Calculated properties

r²SCAN molecular dynamics predicts that one impact of a neutral 50 eV Ar atom on aminated monoclinic HfO2(001), with 3.8 bridging NH2 and 3.8 bridging OH per nm², after adding 3.8 HF per nm² (incident along the normal, on a line that passes 0.12 Å from F 0.3 Å above the top and 1.94 Å from Hf 0.8 Å below the top, slab at 0 K, depths below the host's highest atom, negative above it) (remark: the total energy wasn't well conserved; one trajectory, not a mean) has a PE gain (t = 0.8 fs) of -0.03 eV, a PE gain (t = 5 fs) of 0.00 eV, a PE gain (t = 9.2 fs) of 0.62 eV, a PE gain (t = 13.4 fs) of 5.93 eV, a PE gain (t = 17.8 fs) of 17.94 eV and a PE gain (t = 18.8 fs) of 18.40 eV.
PBEsol on HSE06 geometries predicts that a H_i-Y_Hf pair in zircon-type hafnium silicate (charge -1, spin 1/2, about C1 symmetry, nucleus: O with 1 Si at 1.63 Å, 1 Hf at 2.09 Å and 1 Y at 2.41 Å, 1.9 Å from the atom with the most spin) (remark: this charge is never the stable one) has an isotropic hyperfine parameter a for ¹⁷O of -51.8 MHz, a ¹⁷O anisotropic hfi parameter (A∥ − a)/2 of -23.2 MHz, a ¹⁷O quadrupole coupling constant of -2.84 MHz and a Voronoi spin population of the atom of 0.139 electrons.
DD-PBE0 on HSE06 geometries gives a Zr_Al-Ti_Al pair in aluminum nitride (charge +1, spin 1/2, about Cs symmetry, nucleus: Al with 4 N at 1.86 to 1.90 Å, 3.23 Å from the atom with the most spin, mean of 2 alike) a ²⁷Al nuclear quadrupole coupling constant (NQCC) of -3.20 MHz and a Voronoi spin population of the atom of 0.004 electrons.
r²SCAN-D4//ωB97X-D3(BJ) predicts that the prereaction complex for gas-phase formation of IrH(CH3O)Cl(CO)2 from IrCl(CO)2 and CH3OH by oxidative addition (OA) (singlet state) (remark: not checked against measurements) has an enthalpy minus the summed enthalpies of the isolated reactants, all at 298 K of -117.2 kJ mol⁻¹.
HSE06 on r²SCAN geometries predicts that an In atom (bonded to 5 O; to 6 O without the defect; 2.50 Å from the defect) at an O vacancy holding one H (charge +1; as H on metal; the missing O was bonded to 2 In and 2 Ga; nearest metals In at 2.1 Å, Ga at 2.2 Å, Ga at 2.4 Å, In at 2.5 Å and Zn at 2.9 Å) in In-Ga-Zn oxide (amorphous, 2:3:1 metal atomic ratio) (remark: such values missed their lab check, which had only other elements; a learned potential made the glass) has a ¹¹⁵In quadrupolar coupling constant C_Q of -271 MHz.
a mean-field microkinetic model on RPBE//rev-vdW-DF2 (worse than guessing on published processes) gives thermal ALD of Cu on Cu(111) from [CuI]3, then HCHO (doses: 10 Pa for 2 s then 100 Pa for 10 s, with 5 s purges) (remark: this model missed its lab check; growth may be false or begin too cold, as the functionals may put it too far downhill; unlimited, CVD-like growth from an endless supply of gas) a net number of Cu atoms deposited per unit area per cycle at 300 °C of 0.20 atoms/nm² and a net number of Cu atoms deposited per unit area per cycle at 400 °C of 8.1 atoms/nm².
ωB97M-V/C-PCM//B3LYP-D4 gives H3PO4 attack on a SiH(GeH3)2-OH cluster representing SiGe with Si–O bond rupture in aqueous medium (extra explicit waters: 3, etchant: 1 M, mechanism: associative, path: alternative to the lowest found) (remark: this method missed its lab check; rough, as a constrained structure stands in for a saddle) a Gibbs energy of activation at 25 °C taken as the largest increase from the reactants or any preceding minimum of 69.0 kJ mol⁻¹.
HSE06 on r²SCAN geometries gives a Ga atom (bonded to 4 O; to 5 O without the defect; 3.23 Å from the defect) at interstitial H (charge -1; as H on metal; nearest metals Ga at 1.7 Å, Zn at 1.9 Å, Ga at 2.5 Å, Ga at 2.6 Å and Ga at 3.2 Å) in In-Ga-Zn oxide (amorphous, 1:4:1 metal atomic ratio) (remark: such values missed their lab check; a learned potential made the glass; usually not the lowest form at this charge) a nuclear quadrupole coupling constant C_Q of ⁷¹Ga of 16.0 MHz.
r²SCAN-D4//ωB97X-D3(BJ) predicts that the reaction IrH(CO)4(g) + SiH3N(CH3)2(g) → Ir(N(CH3)2)(CO)4(g) + SiH4(g) (ligand exchange) (remark: not checked against measurements) has a heat of reaction ΔH at 298 K of 137.6 kJ mol⁻¹.
rev-vdW-DF2//r²SCAN+rVV10 gives the reaction LaI2* + Cl* → La vacancy + LaClI2(g) at a top La atom (originally bonded to 8 Cl) on LaCl3(10-10) (1.96 nm² cell) (remark: not checked against measurements) an E_des of the etch product of 4.65 eV.
DFT (r2SCAN) predicts that As on Ga's site with added H near the interface of Al2O3 on cation-terminated In0.5Ga0.5As(001) (In0.5Ga0.5As side, 3.1 Å from interface 1, i.e. the upper (001) face of In0.5Ga0.5As with cation termination meeting Al2O3) (remark: one site in one model; the passivant doesn't stay bonded at the defect; not checked against measurements) has a binding energy of H referenced to interstitial H (7.3 Å into In0.5Ga0.5As), Fermi energy at the VBM of In0.5Ga0.5As, positive = bound of 0.61 eV, an energy gained by moving H from an interstitial site 7.3 Å into In0.5Ga0.5As to the bound site, E_F at the gap centre of In0.5Ga0.5As of 0.70 eV and an E_b (positive = bound) vs. H_i at 7.3 Å depth in In0.5Ga0.5As, E_F = E_CBM of In0.5Ga0.5As of 0.80 eV.
ωB97M-V//r²SCAN+rVV10 predicts that the reaction GaH* + F* + H2(g) → GaH2* + HF(g) at a top Ga atom (originally bonded to 5 F) on 5-coordinated surface site of GaF3 (01-12) (surface area of 2.01 nm² per cell) (remark: not checked against measurements; a state may be metastable) has a ΔE_rxn for the ligand-uptake step of 1.29 eV.
ωB97M-V/C-PCM//B3LYP-D4 predicts that the aqueous cleavage of the Si-O bond of Si(SiH3)3-OH (a cluster model of silicon) by F⁻ (explicit solvation by 3 further H2O, 1 mol dm⁻³ etchant, by an associative mechanism) (remark: this method missed its lab check; the change with temperature is unreliable; rough, as its top isn't a saddle) has a log10(k_Eyring/s⁻¹) per bond at 80 °C with 1 mol/L etchant of -0.7.
PBE0-D3(BJ)/SMD//B3LYP-D4 with no outer waters gives the aqueous equilibrium [VO(OH)3] + C6H8O7 ⇌ [VO(C6H6O7)(OH)(H2O)] + H2O (ligand, in any protonation state: citrate) (remark: not checked against measurements, and ωB97M-V/SMD's mean absolute error on binding constants is 9.3 log units) a log_10 K (25 °C) of 0.0.
harmonic transition-state theory on r²SCAN+rVV10//rev-vdW-DF2 gives the reaction Ir(EtCp)(cod)* → Ir(cyclo[C(CHCH3)CHCHCHCH])(cod)* + H* on Ir(211) precovered with 1.1 (EtCp) per nm² (1.82 nm² cell, cod: 1,5-cyclooctadiene) (remark: the same calculation in rev-vdW-DF2 missed its lab check on clean surfaces' barriers; the layer rearranges into a higher form than its reference, and a lower one may exist; an adsorbate's ring lies on the surface, and has nearly left its metal; the search may have missed a lower arrangement of the layer; may be too fast, as any rise to the separated fragments isn't counted) a log10(k_f/s⁻¹) at 200 °C of 6.4, a log10(k_f/s⁻¹) at 300 °C of 7.5 and a log10(k_f/s⁻¹) at 400 °C of 8.4.
DFT (r2SCAN) gives an H on metal at an O vacancy holding one H (charge +1) in a-InGaO (In:Ga = 1:1) (remark: such values missed their lab check, which had only other elements; a learned potential made the glass; some sites aren't minima in HSE06; some sites include a lasting rearrangement of the glass) an average absolute value of C_Q(²H) across 24 sites of 0.065 MHz, a lowest absolute value of C_Q(²H) across 24 sites of 0.038 MHz, a magnitude of the ²H NQCC C_Q, highest of 24 sites of 0.097 MHz, a 1σ spread in the magnitude of C_Q(²H) across 24 sites of 0.016 MHz, a mean absolute value of C_Q(H-2) over the 3 sites bonded to 2 Ga of 0.064 MHz and a mean absolute value of C_Q(H-2) over the 5 sites bonded to 2 In of 0.055 MHz.
PBEsol on r²SCAN geometries gives rhenium in place of an tungsten atom in amorphous Ni55W45 (arithmetic mean over sites) (remark: not checked against measurements; a learned potential made the glass; only 1 site gave a value; sites were chosen for an easy hop of the host's atom) an impurity–vacancy binding energy with a neighboring V_W (positive values mean attraction) of -0.01 eV and an activation barrier for a jump into an adjacent vacant W site of 1.05 eV.
DFT (r2SCAN) predicts that an O_P-O_P pair in indium phosphide (C2v-symmetric defect, net charge +2) (remark: the structure may be metastable in r2SCAN) has a mean O–In distance over 3 neighbors of the other O of the defect pair in a 64-site cell with one k-point of 2.219 Å, a mean separation of one of the defect's two oxygen atoms from 3 neighbouring indium atoms in a cell of 64 lattice sites sampled at one k-point of 2.204 Å and a total spin magnetic moment of 0 μ_B.
r²SCAN + T-matrix and Boltzmann transport predicts that Y on C's site in C in Fd-3m (charge +1, no free-carrier scattering, 1e20 defects/cm³) (remark: this method missed its lab check on dopants that give free carriers; rough, as its electronic state depends on the k-points; rough, as a distortion around the defect is nearly unstable; its structure depends on the supercell's size) has a suppression of the phonon thermal conductivity at 300 K of 84 % and a defect-induced thermal resistivity at 300 K of 2.2 m K/kW.
optB86b-vdW on r²SCAN geometries predicts that the La_Nb defect in niobium nitride in P-6m2 (remark: not checked against measurements) has a dissolution energy of La with elemental bulk La and Nb as reference states of 3.78 eV.
hybrid DFT (HSE06) gives a Ta_Zr-Cl_O pair in monoclinic zirconia in P21/c (charge 0, spin 1, on the O site with 3 Zr at a mean 2.09 Å, about C1 symmetry, nucleus: Zr with 6 O at 2.03 to 2.26 Å and 1 Cl at 2.61 Å, 3.63 Å from the atom with the most spin) (remark: not checked against measurements; the sign means little, as η is near 1) a ⁹¹Zr nuclear quadrupole coupling constant (NQCC) of -36.3 MHz and an EFG asymmetry parameter η of 0.94.
PBEsol on HSE06 geometries gives the Ta_Ga defect in gallium arsenide (charge 0, spin 1, about Td symmetry, nucleus: Ta with 4 As at 2.52 Å, part of the defect and with the most spin) (remark: transition-metal guests' couplings missed their lab check; the orbital term is left out, and may be large; the isotropic part lacks core polarization) an axial component b of the ¹⁸¹Ta hyperfine tensor (A∥ = A_iso + 2b) of 0.00 MHz.
G0W0@ωB97X-D3(BJ)//ωB97X-D3(BJ) gives gaseous HfCl(OEt) (name: chloro(ethoxo)hafnium) (remark: not checked against measurements; the spin-orbit correction may lower a closed shell slightly too much) a BE of occupied level 1 (levels counted from the highest, degeneracies grouped) of 7.1 eV, a BE of occupied level 2 (levels counted from the highest, degeneracies grouped) of 11.4 eV, a BE of occupied level 3 (levels counted from the highest, degeneracies grouped) of 11.8 eV, a BE of occupied level 4 (levels counted from the highest, degeneracies grouped) of 12.4 eV, a BE of occupied level 5 (levels counted from the highest, degeneracies grouped) of 13.8 eV and a BE of occupied level 6 (levels counted from the highest, degeneracies grouped) of 14.1 eV.
hybrid DFT (HSE06) gives H interstitial in amorphous In-Sn-O (In:Sn = 5:1) (model 2 (155 atoms/cell), Fermi level at E_C, reservoir ½H2) (remark: a learned potential made the glass; not checked against measurements) a formation energy at the most stable site in charge state -1 (hydride only at charge -1) of 0.90 eV.